Relaxed structures from a DFT study of atomic H adsorbed on Si-terminated PtSi(011) (axes b < a < c) precovered with 3.8 CH2CHCH2 per nm²

They can include metastable forms and reference structures, such as a clean host or a free molecule. Learned potentials proposed many of the starting structures, and made any amorphous part.

A slab (C18H31Pt48Si48), relaxed in rev-vdW-DF2 with the first 48 atoms held:
145
Lattice="13.2958 0 0 -5.9615 11.8844 0 0 0 25" pbc="T T F"
Si 6.135 1.099 6
Si 12.101 1.52 6
Si 1.321 4.07 6
Si 7.286 4.491 6
Si -3.494 7.041 6
Si 2.472 7.462 6
Si 4.988 10.012 6
Si -2.342 10.433 6
Pt 3.877 0.831 6.859
Pt 8.06 2.352 6.859
Pt -0.938 3.802 6.859
Pt 3.245 5.323 6.859
Pt 7.544 6.773 6.859
Pt -1.569 8.294 6.859
Pt 2.729 9.744 6.859
Pt 6.912 11.265 6.859
Pt 10.164 0.376 7.21
Pt 1.167 1.826 7.21
Pt 5.35 3.347 7.21
Pt 9.648 4.797 7.21
Pt 0.535 6.318 7.21
Pt 4.834 7.768 7.21
Pt -4.279 9.289 7.21
Pt 0.019 10.739 7.21
Si 7.906 0.108 8.069
Si 10.422 2.658 8.069
Si 3.091 3.079 8.069
Si 5.607 5.629 8.069
Si -1.723 6.051 8.069
Si 0.793 8.601 8.069
Si 6.758 9.022 8.069
Si -4.021 11.572 8.069
Si 4.608 0.151 9.099
Si 7.124 2.701 9.099
Si -0.206 3.122 9.099
Si 2.31 5.672 9.099
Si 8.275 6.093 9.099
Si -2.505 8.643 9.099
Si 3.461 9.065 9.099
Si 5.977 11.615 9.099
Pt 0.567 0.984 9.958
Pt 4.866 2.433 9.958
Pt 9.049 3.955 9.958
Pt 0.051 5.405 9.958
Pt 4.234 6.926 9.958
Pt 8.533 8.376 9.958
Pt -0.58 9.897 9.958
Pt 3.719 11.347 9.958
Pt 5.79 9.377 10.248
Pt 6.938 0.47 10.265
Pt 11.178 1.956 10.259
Pt 2.12 3.441 10.268
Pt 6.367 4.924 10.262
Pt -2.691 6.411 10.269
Pt 1.551 7.897 10.262
Pt -3.266 10.873 10.255
Si 2.848 1.297 11.076
Si 8.932 1.647 11.087
Si -1.963 4.265 11.075
Si 4.125 4.61 11.079
Si 6.533 7.226 11.089
Si -0.689 7.582 11.078
Si 1.706 10.208 11.081
Si 7.773 10.567 11.088
Si -0.444 1.168 12.296
Si 5.518 1.635 12.291
Si 8.044 4.173 12.312
Si 0.693 4.581 12.293
Si 3.212 7.11 12.292
Si 9.199 7.544 12.275
Si -1.567 10.09 12.29
Si 4.351 10.528 12.299
Pt 10.5 0.966 13.031
Pt 0.879 6.89 13.047
Pt 5.202 8.303 12.984
Pt -3.912 9.864 13.003
Pt 3.592 0.396 13.147
Pt 1.536 2.365 13.068
Pt -1.242 3.353 13.145
Pt 5.7 3.943 13.065
Pt 10.035 5.354 13.059
Pt 0.39 11.311 13.056
Pt 7.815 1.889 13.179
Pt 2.993 4.825 13.157
Pt 7.254 6.352 13.21
Pt -1.798 7.805 13.169
Pt 2.406 9.295 13.159
Pt 6.644 10.762 13.21
Si 1.327 0.111 14.081
Si 3.799 2.697 14.109
Si 9.782 3.111 14.124
Si -1.004 5.654 14.126
Si 4.957 6.09 14.113
Si 7.509 8.646 14.085
Si 0.144 9.064 14.126
Si 2.648 11.608 14.085
C 6.877 10.649 15.542
H 2.911 11.432 15.556
H 1.348 4.531 15.826
H 5.833 10.825 15.824
C -5.47 11.807 15.794
H 2.504 6.962 15.919
C 7.387 9.257 15.883
H -0.063 0.859 15.973
C 4.036 2.417 15.997
C 9.651 3.282 16.026
C -0.634 5.474 16.002
C 4.598 6.3 15.989
C -0.087 9.213 16.026
H 9.359 5.468 16.056
H 3.569 1.446 16.232
H -2.093 8.314 16.199
H 10.718 3.235 16.319
C 0.387 4.443 16.35
H -0.274 6.474 16.298
C 3.493 7.25 16.296
H 9.166 2.384 16.441
C 5.462 2.457 16.419
H 4.358 5.286 16.355
H 0.488 8.355 16.424
H 6.647 8.667 16.443
H 8.347 9.251 16.419
H 0.437 10.125 16.356
H 3.442 3.209 16.488
H 5.93 3.446 16.469
C 9.027 4.54 16.537
H -1.581 5.3 16.537
H 5.547 6.608 16.461
C -1.492 9.172 16.528
H 5.791 0.371 16.584
H -4.763 11.636 16.624
C 6.208 1.376 16.672
C 3.628 8.414 16.942
H 7.258 1.454 16.953
H 2.775 9.073 17.113
C 0.213 3.443 17.221
H 4.593 8.751 17.328
C -2.058 10.082 17.328
H 1.009 2.726 17.426
C 8.113 4.613 17.511
H -3.089 9.971 17.669
H -1.511 10.954 17.694
H -0.723 3.314 17.771
H 7.712 5.575 17.836
H 7.743 3.723 18.025

A slab (C18H31Pt48Si48), relaxed in rev-vdW-DF2 with the first 48 atoms held:
145
Lattice="13.2958 0 0 -5.9615 11.8844 0 0 0 25" pbc="T T F"
Si 6.135 1.099 6
Si 12.101 1.52 6
Si 1.321 4.07 6
Si 7.286 4.491 6
Si -3.494 7.041 6
Si 2.472 7.462 6
Si 4.988 10.012 6
Si -2.342 10.433 6
Pt 3.877 0.831 6.859
Pt 8.06 2.352 6.859
Pt -0.938 3.802 6.859
Pt 3.245 5.323 6.859
Pt 7.544 6.773 6.859
Pt -1.569 8.294 6.859
Pt 2.729 9.744 6.859
Pt 6.912 11.265 6.859
Pt 10.164 0.376 7.21
Pt 1.167 1.826 7.21
Pt 5.35 3.347 7.21
Pt 9.648 4.797 7.21
Pt 0.535 6.318 7.21
Pt 4.834 7.768 7.21
Pt -4.279 9.289 7.21
Pt 0.019 10.739 7.21
Si 7.906 0.108 8.069
Si 10.422 2.658 8.069
Si 3.091 3.079 8.069
Si 5.607 5.629 8.069
Si -1.723 6.051 8.069
Si 0.793 8.601 8.069
Si 6.758 9.022 8.069
Si -4.021 11.572 8.069
Si 4.608 0.151 9.099
Si 7.124 2.701 9.099
Si -0.206 3.122 9.099
Si 2.31 5.672 9.099
Si 8.275 6.093 9.099
Si -2.505 8.643 9.099
Si 3.461 9.065 9.099
Si 5.977 11.615 9.099
Pt 0.567 0.984 9.958
Pt 4.866 2.433 9.958
Pt 9.049 3.955 9.958
Pt 0.051 5.405 9.958
Pt 4.234 6.926 9.958
Pt 8.533 8.376 9.958
Pt -0.58 9.897 9.958
Pt 3.719 11.347 9.958
Pt 5.79 9.377 10.249
Pt 6.938 0.471 10.261
Pt 11.182 1.957 10.262
Pt 2.119 3.441 10.279
Pt 6.365 4.926 10.256
Pt -2.689 6.41 10.268
Pt 1.55 7.896 10.261
Pt -3.266 10.873 10.255
Si 2.844 1.298 11.079
Si 8.937 1.646 11.075
Si -1.96 4.265 11.085
Si 4.121 4.612 11.084
Si 6.534 7.225 11.086
Si -0.689 7.581 11.085
Si 1.704 10.207 11.076
Si 7.773 10.568 11.086
Si -0.44 1.176 12.302
Si 5.515 1.634 12.283
Si 8.052 4.166 12.305
Si 0.693 4.575 12.304
Si 3.207 7.098 12.293
Si 9.199 7.546 12.275
Si -1.57 10.096 12.29
Si 4.348 10.524 12.295
Pt 10.502 0.959 13.034
Pt 5.713 3.946 13.044
Pt 5.199 8.296 12.979
Pt -3.918 9.865 13.007
Pt 0.392 11.312 13.045
Pt 3.582 0.398 13.147
Pt 1.536 2.365 13.104
Pt 10.029 5.357 13.061
Pt 0.873 6.886 13.051
Pt 2.407 9.287 13.147
Pt 7.82 1.875 13.156
Pt -1.248 3.358 13.165
Pt 2.997 4.817 13.173
Pt 7.257 6.351 13.207
Pt -1.8 7.813 13.176
Pt 6.638 10.759 13.204
Si 1.319 0.107 14.092
Si 3.83 2.704 14.116
Si 9.779 3.104 14.124
Si -1.018 5.663 14.136
Si 4.96 6.086 14.111
Si 7.505 8.643 14.083
Si 0.148 9.072 14.12
Si 2.645 11.602 14.084
C 6.842 10.64 15.53
H 2.919 11.391 15.545
H 5.796 10.807 15.808
C -5.514 11.802 15.79
H -0.116 0.852 15.948
H 4.738 1.337 15.911
C 4.321 2.36 15.938
H 2.502 6.883 15.945
C 7.363 9.253 15.879
C 9.486 3.268 16.01
H 0.928 4.032 15.995
C -0.702 5.514 16.022
C 4.61 6.269 15.988
C -0.063 9.293 16.013
H 7.316 3.625 16.093
H 5.144 3.043 16.2
H -2.227 8.918 16.216
H 9.756 4.309 16.256
H 4.378 5.246 16.331
H -0.062 6.383 16.255
C 3.488 7.192 16.315
H 0.662 10.066 16.319
H 6.623 8.658 16.432
H 8.316 9.259 16.43
H 10.225 2.603 16.488
C 8.102 2.953 16.462
C -0.031 4.261 16.474
H -1.665 5.668 16.538
H 5.553 6.585 16.467
H 0.271 8.334 16.451
C -1.437 9.633 16.479
H -4.83 11.638 16.64
H 2.312 1.856 16.703
C 3.199 2.467 16.912
C 3.602 8.352 16.973
H 2.736 8.987 17.162
C -1.752 10.736 17.165
C 7.774 1.925 17.252
C -0.502 3.437 17.416
H 4.564 8.706 17.352
H -0.991 11.47 17.445
H 6.74 1.736 17.547
H -2.774 10.941 17.487
H 8.533 1.236 17.631
H 0.048 2.544 17.717
H -1.444 3.632 17.933
C 3.201 3.256 17.992
H 4.066 3.875 18.244
H 2.343 3.312 18.662

A slab (C18H31Pt48Si48), relaxed in rev-vdW-DF2 with the first 48 atoms held:
145
Lattice="13.2958 0 0 -5.9615 11.8844 0 0 0 25" pbc="T T F"
Si 6.135 1.099 6
Si 12.101 1.52 6
Si 1.321 4.07 6
Si 7.286 4.491 6
Si -3.494 7.041 6
Si 2.472 7.462 6
Si 4.988 10.012 6
Si -2.342 10.433 6
Pt 3.877 0.831 6.859
Pt 8.06 2.352 6.859
Pt -0.938 3.802 6.859
Pt 3.245 5.323 6.859
Pt 7.544 6.773 6.859
Pt -1.569 8.294 6.859
Pt 2.729 9.744 6.859
Pt 6.912 11.265 6.859
Pt 10.164 0.376 7.21
Pt 1.167 1.826 7.21
Pt 5.35 3.347 7.21
Pt 9.648 4.797 7.21
Pt 0.535 6.318 7.21
Pt 4.834 7.768 7.21
Pt -4.279 9.289 7.21
Pt 0.019 10.739 7.21
Si 7.906 0.108 8.069
Si 10.422 2.658 8.069
Si 3.091 3.079 8.069
Si 5.607 5.629 8.069
Si -1.723 6.051 8.069
Si 0.793 8.601 8.069
Si 6.758 9.022 8.069
Si -4.021 11.572 8.069
Si 4.608 0.151 9.099
Si 7.124 2.701 9.099
Si -0.206 3.122 9.099
Si 2.31 5.672 9.099
Si 8.275 6.093 9.099
Si -2.505 8.643 9.099
Si 3.461 9.065 9.099
Si 5.977 11.615 9.099
Pt 0.567 0.984 9.958
Pt 4.866 2.433 9.958
Pt 9.049 3.955 9.958
Pt 0.051 5.405 9.958
Pt 4.234 6.926 9.958
Pt 8.533 8.376 9.958
Pt -0.58 9.897 9.958
Pt 3.719 11.347 9.958
Pt 5.786 9.368 10.246
Pt 6.938 0.47 10.268
Pt 11.173 1.957 10.264
Pt 2.118 3.441 10.283
Pt 6.366 4.929 10.264
Pt -2.689 6.413 10.276
Pt 1.553 7.897 10.261
Pt -3.255 10.869 10.254
Si 7.785 10.559 11.034
Si 2.841 1.299 11.076
Si 8.929 1.648 11.088
Si -1.961 4.266 11.077
Si 4.125 4.614 11.083
Si 6.526 7.229 11.115
Si -0.686 7.581 11.081
Si 1.701 10.208 11.08
Si -0.452 1.184 12.285
Si 5.516 1.64 12.29
Si 8.04 4.186 12.317
Si 0.703 4.578 12.299
Si 3.231 7.125 12.303
Si 9.197 7.534 12.279
Si -1.562 10.089 12.293
Si 4.331 10.531 12.291
Pt 10.493 0.97 13.047
Pt 0.887 6.889 13.049
Pt 5.213 8.325 13.032
Pt -3.91 9.855 12.993
Pt 3.585 0.398 13.137
Pt 1.519 2.351 13.116
Pt 5.699 3.948 13.077
Pt 10.043 5.35 13.066
Pt 6.644 10.775 13.083
Pt 0.382 11.316 13.065
Pt 7.81 1.899 13.179
Pt -1.238 3.359 13.151
Pt 2.998 4.828 13.167
Pt 7.263 6.358 13.233
Pt -1.792 7.805 13.175
Pt 2.397 9.304 13.162
Si 1.301 0.059 14.064
Si 3.796 2.695 14.111
Si 9.778 3.113 14.128
Si -0.994 5.659 14.132
Si 4.965 6.097 14.129
Si 7.5 8.698 14.105
Si 0.142 9.065 14.134
Si 2.641 11.615 14.093
H 2.906 11.434 15.563
H 1.39 4.597 15.854
C 4.049 2.405 15.995
C 9.642 3.279 16.032
C -0.624 5.471 16.008
C 4.611 6.293 16.008
H 2.541 7.026 15.961
C 7.662 9.144 16.042
C -0.042 9.197 16.041
C 7.273 10.538 16.026
H 6.204 10.77 16.02
C -5.081 11.648 15.977
H 9.381 5.469 16.068
H 3.576 1.438 16.234
H -2.047 8.302 16.242
H 0.437 0.713 16.314
H 10.707 3.216 16.329
H -0.297 6.48 16.315
C 3.543 7.281 16.326
C 5.475 2.433 16.417
H 9.142 2.387 16.441
H 5.96 3.415 16.436
C 0.425 4.471 16.361
H 4.337 5.285 16.365
H 0.553 8.338 16.408
H 8.69 8.94 16.368
H 0.488 10.107 16.367
H 3.462 3.2 16.489
C 9.034 4.543 16.544
H -1.57 5.265 16.535
H 5.571 6.563 16.482
H 6.931 8.484 16.53
H -4.118 11.447 16.47
H 5.757 0.347 16.647
C -1.425 9.133 16.601
C 6.197 1.344 16.704
H 7.25 1.407 16.982
C 3.727 8.444 16.961
H 2.902 9.137 17.135
C 0.27 3.459 17.222
H 4.71 8.748 17.332
H 1.091 2.773 17.44
C 8.116 4.625 17.513
C -1.939 9.984 17.495
H -0.669 3.292 17.755
H 7.726 5.59 17.841
H -2.948 9.851 17.889
H -1.365 10.823 17.895
H 7.729 3.738 18.021

A slab (C18H31Pt48Si48), relaxed in rev-vdW-DF2 with the first 48 atoms held:
145
Lattice="13.2958 0 0 -5.9615 11.8844 0 0 0 25" pbc="T T F"
Si 6.135 1.099 6
Si 12.101 1.52 6
Si 1.321 4.07 6
Si 7.286 4.491 6
Si -3.494 7.041 6
Si 2.472 7.462 6
Si 4.988 10.012 6
Si -2.342 10.433 6
Pt 3.877 0.831 6.859
Pt 8.06 2.352 6.859
Pt -0.938 3.802 6.859
Pt 3.245 5.323 6.859
Pt 7.544 6.773 6.859
Pt -1.569 8.294 6.859
Pt 2.729 9.744 6.859
Pt 6.912 11.265 6.859
Pt 10.164 0.376 7.21
Pt 1.167 1.826 7.21
Pt 5.35 3.347 7.21
Pt 9.648 4.797 7.21
Pt 0.535 6.318 7.21
Pt 4.834 7.768 7.21
Pt -4.279 9.289 7.21
Pt 0.019 10.739 7.21
Si 7.906 0.108 8.069
Si 10.422 2.658 8.069
Si 3.091 3.079 8.069
Si 5.607 5.629 8.069
Si -1.723 6.051 8.069
Si 0.793 8.601 8.069
Si 6.758 9.022 8.069
Si -4.021 11.572 8.069
Si 4.608 0.151 9.099
Si 7.124 2.701 9.099
Si -0.206 3.122 9.099
Si 2.31 5.672 9.099
Si 8.275 6.093 9.099
Si -2.505 8.643 9.099
Si 3.461 9.065 9.099
Si 5.977 11.615 9.099
Pt 0.567 0.984 9.958
Pt 4.866 2.433 9.958
Pt 9.049 3.955 9.958
Pt 0.051 5.405 9.958
Pt 4.234 6.926 9.958
Pt 8.533 8.376 9.958
Pt -0.58 9.897 9.958
Pt 3.719 11.347 9.958
Pt 6.94 0.464 10.255
Pt 11.177 1.967 10.255
Pt 2.117 3.441 10.273
Pt 6.366 4.923 10.253
Pt -2.694 6.412 10.268
Pt 1.549 7.898 10.258
Pt 5.802 9.368 10.261
Pt -3.268 10.876 10.266
Si 2.848 1.299 11.082
Si 8.916 1.664 11.1
Si -1.964 4.271 11.08
Si 4.112 4.625 11.074
Si 6.562 7.209 11.133
Si -0.692 7.581 11.077
Si 1.719 10.199 11.088
Si 7.772 10.567 11.089
Si -0.421 1.179 12.288
Si 5.497 1.619 12.286
Si 8.029 4.164 12.304
Si 0.703 4.593 12.294
Si 3.206 7.138 12.281
Si 9.18 7.537 12.281
Si -1.599 10.076 12.285
Si 4.371 10.522 12.269
Pt 10.515 0.967 12.984
Pt 5.676 3.955 12.989
Pt 0.886 6.907 13.046
Pt 5.207 8.311 12.979
Pt -3.932 9.854 13.024
Pt 0.377 11.281 12.994
Pt 1.543 2.387 13.091
Pt 10.023 5.34 13.058
Pt 3.571 0.386 13.156
Pt 7.766 1.866 13.22
Pt -1.226 3.367 13.152
Pt 2.996 4.853 13.174
Pt -1.811 7.791 13.162
Pt 2.429 9.323 13.204
Pt 6.645 10.775 13.21
Pt 7.269 6.358 13.409
Si 1.319 0.124 14.096
Si 3.811 2.713 14.1
Si 9.808 3.083 14.085
Si -1.004 5.668 14.13
Si 4.928 6.135 14.108
Si 7.502 8.674 14.14
Si 0.136 9.059 14.108
Si 2.682 11.626 14.074
H 7.589 5.859 14.928
C 8.013 1.744 15.534
C 6.815 10.706 15.53
H 6.98 1.929 15.841
C 8.979 2.885 15.795
H 5.772 10.892 15.814
C -5.524 11.854 15.794
C 8.509 0.344 15.874
H -0.112 0.914 15.941
H 2.495 6.974 15.915
C 7.321 9.317 15.91
H 4.623 1.406 16.007
C 4.223 2.435 15.957
H 0.293 3.454 15.967
H 8.44 3.825 16.001
C -0.622 5.451 16.003
C 4.586 6.298 15.989
C -0.179 9.207 15.994
H -2.371 9.427 15.993
H 0.332 5.985 16.159
H 5.028 3.13 16.251
H 4.335 5.277 16.319
C 3.478 7.233 16.329
H 9.454 0.33 16.438
H -0.164 8.162 16.352
H 6.554 8.733 16.442
H 0.692 9.719 16.434
C -1.451 9.874 16.391
H 1.788 11.646 16.418
C -0.492 4.039 16.461
H 5.532 6.595 16.472
H 8.247 9.326 16.505
H 2.168 1.946 16.573
H 9.696 2.691 16.609
H -1.41 5.984 16.563
H -4.852 11.683 16.653
C 3.022 2.586 16.825
C 3.601 8.347 17.061
C -1.535 10.963 17.163
H 2.743 8.988 17.267
C -1.236 3.47 17.416
H -2.496 11.411 17.422
H 4.558 8.652 17.491
H -0.643 11.443 17.577
H -1.086 2.43 17.714
C 2.896 3.441 17.847
H -2.014 4.029 17.944
H 3.714 4.099 18.15
H 1.969 3.51 18.416

A slab (C18H31Pt48Si48), relaxed in rev-vdW-DF2 with the first 48 atoms held:
145
Lattice="13.2958 0 0 -5.9615 11.8844 0 0 0 25" pbc="T T F"
Si 6.135 1.099 6
Si 12.101 1.52 6
Si 1.321 4.07 6
Si 7.286 4.491 6
Si -3.494 7.041 6
Si 2.472 7.462 6
Si 4.988 10.012 6
Si -2.342 10.433 6
Pt 3.877 0.831 6.859
Pt 8.06 2.352 6.859
Pt -0.938 3.802 6.859
Pt 3.245 5.323 6.859
Pt 7.544 6.773 6.859
Pt -1.569 8.294 6.859
Pt 2.729 9.744 6.859
Pt 6.912 11.265 6.859
Pt 10.164 0.376 7.21
Pt 1.167 1.826 7.21
Pt 5.35 3.347 7.21
Pt 9.648 4.797 7.21
Pt 0.535 6.318 7.21
Pt 4.834 7.768 7.21
Pt -4.279 9.289 7.21
Pt 0.019 10.739 7.21
Si 7.906 0.108 8.069
Si 10.422 2.658 8.069
Si 3.091 3.079 8.069
Si 5.607 5.629 8.069
Si -1.723 6.051 8.069
Si 0.793 8.601 8.069
Si 6.758 9.022 8.069
Si -4.021 11.572 8.069
Si 4.608 0.151 9.099
Si 7.124 2.701 9.099
Si -0.206 3.122 9.099
Si 2.31 5.672 9.099
Si 8.275 6.093 9.099
Si -2.505 8.643 9.099
Si 3.461 9.065 9.099
Si 5.977 11.615 9.099
Pt 0.567 0.984 9.958
Pt 4.866 2.433 9.958
Pt 9.049 3.955 9.958
Pt 0.051 5.405 9.958
Pt 4.234 6.926 9.958
Pt 8.533 8.376 9.958
Pt -0.58 9.897 9.958
Pt 3.719 11.347 9.958
Pt 6.936 0.469 10.253
Pt 11.181 1.954 10.264
Pt 2.122 3.435 10.251
Pt 6.363 4.934 10.261
Pt -2.691 6.413 10.275
Pt 1.551 7.897 10.259
Pt 5.789 9.381 10.278
Pt -3.264 10.867 10.25
Si 2.865 1.282 11.086
Si 8.938 1.641 11.067
Si -1.963 4.267 11.083
Si 4.107 4.625 11.09
Si 6.513 7.24 11.086
Si -0.692 7.587 11.087
Si 1.708 10.205 11.071
Si 7.789 10.554 11.084
Si -0.466 1.158 12.293
Si 5.521 1.611 12.272
Si 8.058 4.155 12.292
Si 0.675 4.59 12.297
Si 3.236 7.111 12.302
Si 9.189 7.566 12.291
Si -1.584 10.109 12.302
Si 4.37 10.51 12.3
Pt 10.505 0.941 13.044
Pt 1.518 2.359 12.98
Pt 5.705 3.927 13.017
Pt 0.875 6.907 13.036
Pt -3.92 9.884 13.032
Pt 0.405 11.301 13.015
Pt 7.82 1.867 13.144
Pt 10.02 5.36 13.083
Pt 5.209 8.301 13.107
Pt 2.429 9.293 13.147
Pt 3.58 0.411 13.202
Pt -1.261 3.354 13.158
Pt 2.964 4.821 13.205
Pt 7.255 6.336 13.159
Pt -1.811 7.827 13.177
Pt 6.667 10.755 13.174
Si 1.281 0.146 14.105
Si 3.824 2.702 14.081
Si 9.768 3.091 14.12
Si -1.018 5.683 14.115
Si 4.993 6.049 14.109
Si 7.5 8.635 14.121
Si 0.157 9.072 14.11
Si 2.647 11.602 14.088
C 3.154 4.701 15.522
H 2.875 11.427 15.565
H 2.113 4.894 15.799
C 4.12 5.835 15.801
C 3.63 3.299 15.874
C 0.986 0.292 15.993
H 12.1 0.615 16.041
C 9.482 3.131 16.011
C -0.777 5.484 16.008
H 3.587 6.78 15.997
C 7.964 8.386 15.968
C -0.032 9.354 15.996
H 8.465 7.409 16.065
H -0.691 4.395 16.181
H 8.179 4.904 16.168
H -4.566 9.156 16.17
H 9.471 2.079 16.346
H 0.183 5.936 16.312
H 0.933 9.793 16.303
H -5.004 11.129 16.341
H 1.886 0.753 16.432
C -0.248 1.004 16.434
H 2.844 2.718 16.381
H 10.394 3.599 16.422
H -2.923 5.845 16.39
H -0.123 8.354 16.447
H -2.16 9.753 16.378
C -1.172 10.228 16.38
H 4.556 3.269 16.464
C 8.267 3.855 16.479
H 5.859 0.162 16.649
H 4.816 5.64 16.632
C -1.068 11.532 16.668
C -1.921 6.07 16.774
H 4.02 0.245 16.931
C 6.808 8.508 16.899
H 6.252 9.453 16.866
C 7.297 3.318 17.225
C -0.264 2.051 17.267
H 7.333 2.274 17.548
H -1.201 2.51 17.587
H 6.439 3.908 17.551
H 0.657 2.469 17.683
C 6.409 7.552 17.745
H 6.939 6.597 17.815
C -1.82 6.849 17.857
H -0.852 7.114 18.289
H -2.708 7.242 18.356
H 5.553 7.695 18.406
